formula	space group	case	method	remark	result
clean monoclinic WO$_{3}$(001)	-	ordered monolayer of the thiol C18H38S (R-SH → RS* + H*, R = octadecyl, H* on a surface anion)	BEEF-vdW on rev-vdW-DF2 geometries	not checked against measurements; a small difference, which magnifies errors; at one density or more, protons moved, so the layer isn't quite the equation's product	reaction energy ΔE$_{r}$ per molecule inserted into the monolayer (from 1.84 to 3.69 molecules/nm², negative if downhill) -1.8 eV
GaAs (F-43m) at a substitutional S doping level of 6.9×10²⁰ cm⁻³ (As-site dopant fraction x = 3.12%)	-	non-SOC calculation, ordered array of neutral impurities, host at its undoped r2SCAN lattice constants	DFT (r2SCAN)	the same calculation in HSE06 missed its lab check	calculated Δ(E$_{C}$ − E$_{V}$) of the pristine host with the same density n of jellium-compensated electrons -0.004 eV
O at the coincidence interface of Mo(110) with N-terminated wurtzite AlN(000-1)	-	one solute atom per 0.84 nm², matched at 6:5 surface cells, rotated by 19.5°, AlN strained by 1.4% and -0.6%	DFT (PBEsol)	not checked against measurements; an idealized interface, with no sites tried inside the AlN; a lower, rearranged form isn't counted	segregation energy at the most stable site, relative to an interstitial site in bulk Mo (negative = favorable segregation) -2.02 eV
Cl substituting for Ir at the Σ3 (112)[1-10] symmetric tilt grain boundary in IrAl with the CsCl structure	-	solute concentration at the boundary of 1 atom/0.88 nm²	RPBE	not checked against measurements	min E$_{seg}$ vs. substitutional solute in bulk IrAl (E$_{seg}$ < 0: segregation favored) -1.31 eV
low-density amorphous InGaZnO$_{4}$ (4.75 g/cm³)	-	Zn atom (bonded to 4 O at 1.90 to 2.05 Å), quenched sample no. 7, free of defects	LAK on r2SCAN geometries	such values missed their lab check; a learned potential made the glass	electric quadrupole interaction constant C_Q(⁶⁷Zn) 23.4 MHz
tetragonal (P4mm) BaTiO$_{3}$(001) sandwiched between SrO-terminated SrRuO$_{3}$(001) electrodes under short-circuit conditions	-	17 cation planes thick, ending in TiO2, cubic perovskite SrRuO3 strained to fit the film, abrupt single-domain model, with Hf in place of all the outermost cations at its top interface, at the bottom electrode	TASK on r2SCAN+rVV10 geometries	the same calculation in r2SCAN+rVV10 missed its lab check; includes any change in the interface's bonding	change in electron Schottky barrier height on polarization reversal (P away from minus toward the electrode) 0.89 eV
Ta (110), bare	-	butanethiol adsorbed, 1.23 nm² periodic slab model	r2SCAN+rVV10	-	molecular adsorption energy, E(surface + molecule) − E(surface) − E(molecule) -2.08 eV
4H-SiC (space group P6₃mc) in which B replaces 2.08% of the Si atoms (1.0×10²¹ cm⁻³)	-	periodic array of neutral dopants, site beside 4 C (hexagonal), at the undoped r2SCAN lattice, site symmetry 3m	DFT (r2SCAN)	not checked against measurements; another form is close in energy, and other methods may prefer it	change in the hole Fermi energy due to spin-orbit coupling (measured down from the valence band edge, rigid-band undoped host, same hole count) 0.004 eV
H-covered InP(001)-2×2	-	reaction Zn(C2H5)2(g) + H* → ZnC2H5* + C2H6(g) (exchange with a surface group; the molecule's C atom bonds to the surface group's H atom, and the rest of the molecule stays on the surface) at a surface P atom, one H on each dimer, 1.39 nm² cell	transition-state theory on HSE06-D3(BJ)//r2SCAN+rVV10	not checked against measurements	log₁₀ of the rate of crossing the barrier from the gas, per free site, in s⁻¹, at p = 1 Torr and T = 400 °C -0.5; log₁₀ of the rate of crossing the barrier from the gas, per free site, in s⁻¹, at p = 1 Torr and T = 550 °C -0.2; log₁₀ of the rate of crossing the barrier from the gas, per free site, in s⁻¹, at p = 1 Torr and T = 700 °C 0.0; lg(k/s⁻¹), adsorbed state → TS, at 400 °C 5.2; lg(k/s⁻¹), adsorbed state → TS, at 550 °C 6.6; lg(k/s⁻¹), adsorbed state → TS, at 700 °C 7.5
NiZrSi	Pnma	relaxed using the r2SCAN functional, b the shortest axis and c the longest	r2SCAN + spin-orbit coupling + Boltzmann transport with a constant mean free path	the same calculation in r2SCAN missed its lab check	Hall carrier density at 295 K from the absolute value of the average Hall coefficient 0.333 ×10²² cm⁻³; ratio of Hall mobility to mean free path (in nm) at 295 K 2.02 cm²/(V s)
reaction Ru(C2H5)Cp(CO)2* → RuCp(CO)2* + C2H5* on Ru(10-15)	-	-	harmonic transition-state theory on RPBE//rev-vdW-DF2	-	log₁₀ of the forward rate constant k$_{f}$ (s⁻¹) at 200 °C 4.1; log₁₀ of the forward rate constant k$_{f}$ (s⁻¹) at 300 °C 5.8; log₁₀ of the forward rate constant k$_{f}$ (s⁻¹) at 400 °C 6.9; log10 of the backward rate constant in site⁻¹ s⁻¹ at 300 °C and unit coverages -14.2; log10 of the reactive sticking coefficient at 300 °C -7.3
amorphous SiO2 with 4.1 OH per nm²	-	reaction O-H* + MoOCl4 → O-MoOCl3* + HCl at a full inhibitor layer of butylphosphonic acid (bound by BuPO3H2 + OH* → PC4H10O3* + H2O; 3.4 per nm²), less one molecule per cell,, 1.45 nm² cell	r2SCAN+rVV10	one patch of a glass that a learned potential made; the slab has a lower form	reacting H–Cl bond distance at the saddle point 1.44 Å; reacting Mo–O bond distance at the saddle point 2.09 Å; reacting O–H bond distance at the saddle point 1.36 Å; reacting Mo–Cl bond distance at the saddle point 2.79 Å
clean 2×1 Si(001) with all top-layer sites occupied by antimony	-	neutral Ga atom on Si's site, 2.36 nm² simulation cell	RPBE//r2SCAN+rVV10	r2SCAN+rVV10 missed its lab check; includes a rearrangement of the surface; its electronic state is in doubt	third-layer segregation energy under a dimer row, referenced to the ninth layer, negative if favourable 0.10 eV
monoclinic hafnium dioxide	-	Co hopping between interstitial positions, path: the lowest for long-range travel within one plane, charge 0	hybrid DFT (HSE06)	a rival form or path lies close; not checked against measurements	activation volume for migration (positive when the barrier increases with pressure) 7.8 Å³
Pca21-phase HfO$_{2}$ with W on 12.5% and vacancies on 6.25% of the cation sites, the vacancies compensating the dopant charge	-	zero external stress, random alloy modelled by one Hf$_{26}$W$_{4}$O$_{64}$ SQS	DFT (PBEsol)	not checked against measurements; uncertain, as one strain is very soft	bulk modulus (Voigt–Reuss–Hill average) 150 GPa; G$_{H}$ 77 GPa
(Y, V) co-doped rutile TiO$_{2}$ with 1 Y and 1 V on Ti sites in 8 formula units	-	most stable configuration found, cell and ions fully relaxed, Cm symmetry, ideal rutile axes (a ≤ b)	r2SCAN+rVV10	this method missed its lab check; functionals give different forms of the rutile cell; the cell is polar, so this may be a frozen ferroelectric's response; undoped rutile TiO2 comes out much too soft	a-axis soft-mode frequency 188 cm-1; soft-mode frequency along the b axis 188 cm-1; soft TO mode frequency for E ∥ c 76 cm-1; relative weight of the soft mode in the phonon part of the permittivity (E ∥ a) 0.62; b-axis soft-mode contribution normalized to the b-axis ionic dielectric constant 0.62; fractional soft-mode contribution to ε$_{ion}$ along c 0.41
amorphous Al$_{2}$O$_{3}$ with 7.2 OH/nm²	-	isopropoxodimethylaluminium adsorbed on a full inhibitor layer of aniline (bound by aniline + OH* → C6H6N* + H2O; 4.5 per nm²), less one molecule per cell,, 1.11 nm² periodic slab, gas held at 10 Pa	transition-state theory on HSE06-D3(BJ)//r2SCAN+rVV10	not checked against measurements; one patch of a glass that a learned potential made; the slab has a lower form; with estimated vibrations	log10 of the equilibrium fractional coverage by the intact molecule at 250 °C, ignoring reactions -9.2
Si(111) terminated with one H per outermost Si atom	-	etch step (*Si)SiH(OH)2 + H(g) → *Si• + SiH2(OH)2(g) (H• breaking the last Si-Si back bond), in-plane supercell area: 1.15 nm2	RPBE//r2SCAN+rVV10	not checked against measurements	energy of reaction between the separated reactants and the separated products -1.42 eV; reaction energy with products still adsorbed, relative to the separated reactants -1.28 eV; desorption energy of the gaseous reaction product -0.14 eV
pristine rutile SnO$_{2}$(110)	-	top Sn atom (originally bonded to 5 O) carrying 1 CF3COO (the surface has 1 H on its O atoms), in-plane supercell area: 1.29 nm2	r2SCAN+rVV10	sensitive to the slab's thickness	Bader net atomic charge (NAC) of Sn 2.61 e; net Bader charge of all ligands -0.69 e; outward relaxation of the Sn atom 0.09 Å; smallest bond length linking the tin atom to the surface 2.04 Å; number of surface atoms still bonded to the Sn atom 5
amorphous form of Ga$_{2}$O$_{3}$	-	Ga atom (neighbours O at 1.91, 1.98, 2.01, 2.03 and 2.29 Å; nearest metal Ga at 2.81 Å; 1.71 Å from the defect) with the most spin in its sphere at an O vacancy (charge +1; the missing O was bonded to 3 Ga; nearest metals Ga at 1.7 Å, Ga at 2.0 Å, Ga at 2.8 Å, Ga at 3.1 Å and Ga at 3.4 Å)	DFT (r2SCAN)	not checked against measurements; a learned potential made the glass; it may ionize in a larger cell; this method's Ga and In couplings were 30 to 70% too small in two measured radicals; the isotropic part lacks core polarization; this form is never the stable one in HSE06	Ga-69 isotropic HFCC 1680 MHz; ⁶⁹Ga hyperfine tensor principal component with the smallest absolute value 1645 MHz; principal ⁶⁹Ga hyperfine coupling constant of intermediate magnitude 1646 MHz; ⁶⁹Ga hyperfine coupling A$_{zz}$ (largest-magnitude principal value) 1748 MHz
H$_{3}$PO$_{4}$-assisted hydrolysis of the Si–N bond in the silicon oxynitride cluster model Si(OSiH$_{3}$)(NH$_{2}$)$_{2}$-NHSiH$_{3}$ in aqueous solution	-	plus 3 explicit H2O, etchant conc. 1 M, proceeding associatively	ωB97M-V/C-PCM//B3LYP-D4	this method missed its lab check	Gibbs energy change ΔG for forming the prereaction complex from the separated reactants at 25 °C 9.7 kJ/mol; free energy of intermediate 1 (adduct) at 25 °C with respect to the separated reactants -14.9 kJ/mol; relative Gibbs energy of TS2 (2 H transfers, 25 °C, separated reactants = 0) 10.9 kJ/mol; Gibbs free energy of the second intermediate (adduct) relative to the separated reactants at 25 °C -38.0 kJ/mol; Gibbs energy ΔG of transition state 3 (silicon–oxygen bond formation) at 25 °C with respect to the reactants at infinite separation 6.1 kJ/mol; relative Gibbs energy of intermediate 3 (adduct, 25 °C, separated reactants = 0) -29.6 kJ/mol
the gas-phase reaction BBr3(OH2) → BBr3 + H2O	-	-	CCSD(T)//PBE0-D3(BJ)	-	DH_298 (bond dissociation enthalpy) 27.0 kJ/mol
amorphous In-Ga oxide (In:Ga = 1:5)	-	O atom (bonded to 2 In and 1 Ga at 1.91 to 2.19 Å), defect-free, quenched sample 1	LAK on r2SCAN geometries	such values missed their lab check; a learned potential made the glass; the sign means little, as η is near 1	C_Q (e²qQ/h) of ¹⁷O -3.76 MHz
reaction Ta(N(CH3)2)5(g) + 49/2 SiH2Cl2(g) → TaSi2(s) + 4 SiHCl3(g) + 37/2 SiCl2(g) + 10 H2(g) + 10 CH4(g) + 5 NH3(g)	-	-	ωB97M-V with measured sublimation enthalpies and rev-vdW-DF2's formation energy of the solid	this method missed its lab check	ΔH$_{r}$ at 298 K 16.38 eV